Calculations on Y7O6F9 [C2] with DFT (r2SCAN) yield a calculated least direct gap of 5.66 eV.